First-principles data

We ran r²SCAN on an O atom (bonded to 2 In and 2 Zn; 3.18 Å from the defect) at interstitial H (charge +1; as a hydroxyl; nearest metals In at 2.6 Å, Zn at 2.7 Å, In at 2.8 Å, Ga at 3.0 Å and In at 3.1 Å) in low-density amorphous InGaZnO4 (5.53 g/cm³) (remark: not checked against measurements; a learned potential made the glass; without the cell's charged background, about 0.2 eV higher per unit of positive charge; with the core hole its sign may differ) and found that its initial-state O 1s core-level binding energy shift relative to the O average in the defect-free film is 0.13 eV and its O 1s binding energy shift in the initial-state approximation, relative to the same atom without the defect is 0.23 eV.